When a Ge-on-Al substitution (GeAl) in AgAlS2 in P3m1, trigonal (25% Ge) is calculated with HSE06 hybrid DFT, the calculated gap between the highest occupied and lowest unoccupied levels is 0.000 eV.
When a Sb-on-Te substitution (SbTe) (site 2 of 2) in Hg4STe3 in P-4m2, tetragonal (8.33% Sb) is calculated with HSE06 hybrid DFT (remark: doubtful: the moment doesn't fit the electron count, so bands are partly filled on this k-mesh), the calculated gap between the highest occupied and lowest unoccupied levels is 0.000 eV, the net spin magnetisation per cell is 0.749 μ_B and the largest single-site spin moment (m_max) is 0.233 μ_B.
We ran r²SCANh on S substituting for O (site 5 of 7) in BaV2P4O14 in P-1 (1 in 28) and found that its calculated gap between the highest occupied and lowest unoccupied levels is 2.015 eV, its net spin magnetisation per cell is 8 μ_B and its largest single-site spin moment (m_max) is 1.651 μ_B.
When a Nb-on-Hf substitution (NbHf) in BaHfS3 in Cmmm, orthorhombic (1 in 6) is calculated with PBE0, the calculated gap between the highest occupied and lowest unoccupied levels is 1.450 eV, the net spin magnetisation per cell is 1 μ_B and the largest single-site spin moment (m_max) is 0.596 μ_B.
When Sb substituting for Te (next to 3 Cd and 1 Zn) in Cd5ZnTe6 in I222 (1 in 12) is calculated with vdW-DF3-opt1, the calculated gap between the highest occupied and lowest unoccupied levels is 0.000 eV.
We ran HSE12 on an Al-on-Fe substitution (AlFe) in beta-FeB4O7 (1 in 4) and found that its calculated gap between the highest occupied and lowest unoccupied levels is 0.565 eV, its net spin magnetisation per cell is 11 μ_B and its largest single-site spin moment (m_max) is 3.572 μ_B.
We ran DD-r²SCANH on the neutral Cs self-interstitial (Cs(i)) in Cs2BiCl5 in I4mm, tetragonal (32-atom cell) and found that its calculated gap between the highest occupied and lowest unoccupied levels is 3.253 eV, its net spin magnetisation per cell is 1 μ_B and its largest single-site spin moment (m_max) is 0.401 μ_B.
When a neutral As vacancy defect (VAs) (site 3 of 4) in In5Al2As7 in I-4m2, tetragonal (28-atom cell) is calculated with r²SCAN+D3(BJ), the calculated gap between the highest occupied and lowest unoccupied levels is 0.000 eV.